Simulation summary

| Crystal | Symmetry | Case | Functional | Remark | Result |
|---|---|---|---|---|---|
| monoclinic HfO2 | P21/c | Si on Hf's site next to Ti on Hf's site, charge 0 | r²SCAN | - | q_Bader(O) for one atom 1.3 Å from the defect center -1.50 e; q_Bader(O) for one atom 1.9 Å from the defect center -1.24 e; q_Bader(O) for one atom 2.1 Å from the defect center -1.47 e; q_Bader(O) for one atom 2.2 Å from the defect center -1.25 e; q_Bader(O) for one atom 2.6 Å from the defect center -1.33 e; q_Bader(O) for one atom 2.9 Å from the defect center -1.33 e |
| one oxygen atom introduced into the amorphous TaB2 structure | - | in one cell, at the highest saddle of the easiest endless path, with nearby atoms B 1.40, Ta 1.99, Ta 2.03 Å away | r²SCAN | a learned potential made the glass | Bader charge QB of oxygen -1.46 e; approximate partial molar volume of oxygen (per atom) 10.2 Å³; maximum host-atom displacement d_max (found for tantalum) 0.69 Å |
| amorphous Al2O3 sandwiched between TaN(001) electrodes with 4.8 additional O atoms/nm² | - | O atom (bonded to 1 Ta at 1.86 Å and 1 Al at 1.91 Å with an angle of 109°; bonded to the added Ta; 4.1 Å into the amorphous Al2O3 from the electrode's outer plane) at Ta on Al's site (2.4 Å into the amorphous Al2O3 from the electrode's outer plane) in a stack | r²SCAN | one small model of the interface; the stack has a lower, rebuilt form | net atomic charge of O from Bader analysis of the ground state -1.36 e; on-site electron population difference, core-hole state minus ground state, in bands within ~1 eV of EF 0.01 |
| bixbyite In2O3 | Ia-3, No. 206 | defect pair of Ge substituting for In and Mg substituting for In, q = 0, In sites with In–O = 2.18 Å (×6) and In–O = 2.13–2.23 Å (×6), respectively | r²SCAN | - | mean Bader charge per atom for 2 O atoms lying 3.4 Å from the defect center -1.28 e; q_Bader(O) for one atom 3.6 Å from the defect center -1.34 e; q_Bader(In) for one atom 3.9 Å from the defect center 1.94 e; q_Bader(In) for one atom 4.5 Å from the defect center 1.93 e |
| TMS-functionalized α-cristobalite SiO2(101) with 2.4 O-TMS and 2.4 OH per nm² | - | surface O atom (bonded to H and Si, and to B of the adsorbate; 3.3 Å below the adsorbate-free surface's top heavy atom) beside intact adsorbed BH3, adsorbate coverage of 0.61 per nm² | r2SCAN on r2SCAN+rVV10 geometries | one of several forms of this termination; at best metastable, as a reacted form is lower | Bader atomic charge q(O) in the electronic ground state -1.49 e; QTAIM charge of O in the presence of the core hole, including the hole's charge -1.03 e |
| pristine Pt(111) | - | O atom (in CO; bonded to C; one of 2 alike) of the adsorbed product of the step Co(C5H5)(CO)* → Co(C5H5)* + CO* (earlier: CoCp(CO)2 dissociates at its bond to CO), adsorbate coverage of 0.94 per nm² | r2SCAN on r2SCAN+rVV10 geometries | the program warned about the relaxation's electronic state; the product may have lower forms | Bader atomic charge q(O) in the electronic ground state -1.10 e; QTAIM charge of O in the presence of the core hole, including the hole's charge -0.72 e; change in adsorbate Bader electron population from the ground state to the core-hole state (overestimates electron transfer) 0.89 |
| Si(100)-(2×1), with one OH and one H on each dimer, and every OH on the same side of the row | - | O atom (in a molecule with no bond to the surface; bonded to C; accepting 2 H bonds from O) of intact adsorbed benzaldehyde, coverage 0.85 per nm² | r2SCAN on r2SCAN+rVV10 geometries | the surface is metastable, as it has a lower form; at best metastable, as a reacted form is lower; less sure, as electrons probably drifted into a level that the hole pulls down | QTAIM charge of O in the presence of the core hole, including the hole's charge -0.71 e; change in adsorbate Bader electron population from the ground state to the core-hole state (overestimates electron transfer) 0.13 |
| clean GaN(10-10) slab | - | O atom (bonded to C, and to Ga of the surface; one of 2 alike) of intact adsorbed CO2, adsorbate coverage of 1.01 per nm² | r2SCAN on r2SCAN+rVV10 geometries | - | Bader atomic charge q(O) in the electronic ground state -1.19 e; QTAIM charge of O in the presence of the core hole, including the hole's charge -0.70 e; change in adsorbate Bader electron population from the ground state to the core-hole state (overestimates electron transfer) 0.47 |
| bare hexagonal La2O3(0001) | - | O atom (in OH; bonded to H, and to 3 La of the surface; donating an H bond to O) of reacted H2O2 (split into 2 × OH (on La)), coverage 0.83 per nm² | r2SCAN on r2SCAN+rVV10 geometries | other products may be lower | Bader atomic charge q(O) in the electronic ground state -1.40 e |
| hydroxylated monoclinic ZrO2(-111), with 4.5 bridging OH per nm² | - | surface O atom (bonded to Zr, and to Hf of the adsorbate; 0.6 Å above the adsorbate-free surface's top heavy atom) beside the adsorbed product of the step O-H* + O-Hf(NEtMe)3* → (O)2Hf(NEtMe)2* + HNEtMe (earlier: Hf(NEtMe)4 binds at O-H and loses NEtMe as HNEtMe), coverage 0.75 per nm² | r2SCAN on r2SCAN+rVV10 geometries | the product may have lower forms | Bader atomic charge q(O) in the electronic ground state -1.23 e; QTAIM charge of O in the presence of the core hole, including the hole's charge -0.74 e |
| Al2O3(0001) (α phase, clean surface) | - | surface O atom (bonded to H and 3 Al; 0.1 Å below the adsorbate-free surface's top heavy atom) beside the adsorbed product of the step NH3 → NH2* + H* (NH3 dissociates at a bond to H), adsorbate coverage of 0.73 per nm² | r2SCAN on r2SCAN+rVV10 geometries | the product may have lower forms | Bader atomic charge q(O) in the electronic ground state -1.55 e; QTAIM charge of O in the presence of the core hole, including the hole's charge -0.97 e |
| hafnon (HfSiO4) | - | defect pair of F substituting for O and Y substituting for Hf, charge 0, atom: O with 1 Si at 1.61 Å, 1 Hf at 2.18 Å and 1 Y at 2.21 Å, 2.2 Å from the defect | r²SCAN | - | ground-state q_Bader(O) -1.51 e; change in O Bader charge relative to the perfect crystal -0.03 e |
| hydroxylated β-Ga2O3(010), with 5.8 terminal OH and 5.8 bridging OH per nm² | - | O atom (in C4H10GaO3; bonded to C and O) of the adsorbed product of the step O-GaEt2* + O3 → O-GaEt(CH2CH2-OOOH)* (earlier: GaEt3 binds at O-H and loses Et as C2H6), coverage 0.73 per nm² | r2SCAN on r2SCAN+rVV10 geometries | the product may have lower forms | Bader atomic charge q(O) in the electronic ground state -0.62 e |
| ZrC | Fm-3m, No. 225 | O at an interstitial site, most stable configuration, O on the site of a displaced C atom, 6 Zr and 1 C neighboring O, host C left off lattice positions | r²SCAN | - | QTAIM atomic charge q(O) -1.45 e; oxygen atomic volume V from Bader partitioning 12.4 Å³ |
| β-Si3N4(0001) slab terminated by 6.0 OH and 6.0 NH per square nanometer of surface | - | surface O atom (bonded to Si, and to Hf of the adsorbate; accepting an H bond from N; 0.1 Å above the adsorbate-free surface's top heavy atom) beside reacted Hf(NEtMe)4 (turned into C12H33HfN4 (with H from the slab, on O)), adsorbate coverage of 0.67 per nm² | r2SCAN on r2SCAN+rVV10 geometries | the surface is metastable, as it has a lower form; other products may be lower | Bader atomic charge q(O) in the electronic ground state -1.53 e; QTAIM charge of O in the presence of the core hole, including the hole's charge -0.89 e |
| cubic Sc2O3 | Ia-3 | Zr on Sc's site next to a vacancy of Sc, charge -2, on the Sc site with 6 O at 2.12 Å and the Sc site with 6 O at 2.08 to 2.16 Å | r²SCAN | - | q_Bader(O) for one atom 3.1 Å from the defect center -1.39 e; q_Bader(O) for one atom 3.6 Å from the defect center -1.39 e; q_Bader(O) for one atom 3.7 Å from the defect center -1.31 e; q_Bader(O) for one atom 3.8 Å from the defect center -1.31 e; mean Bader charge per atom for 2 Sc atoms lying 4.2 Å from the defect center 2.06 e; q_Bader(Sc) for one atom 4.8 Å from the defect center 2.06 e |
| amorphous Ta2O5 with 4.7 OH per nm² | - | surface O atom (bonded to 2 Ta, and to Hf of the adsorbate; 1.9 Å below the adsorbate-free surface's top heavy atom) beside the adsorbed product of the step O-H* + O-Hf(NEtMe)3* → (O)2Hf(NEtMe)2* + HNEtMe (earlier: Hf(NEtMe)4 binds at O-H and loses NEtMe as HNEtMe), coverage 0.79 per nm² | r2SCAN on r2SCAN+rVV10 geometries | one small patch, and a learned potential made the glass; the surface is metastable, as it has a lower form; the product may have lower forms | Bader atomic charge q(O) in the electronic ground state -1.27 e; QTAIM charge of O in the presence of the core hole, including the hole's charge -0.78 e |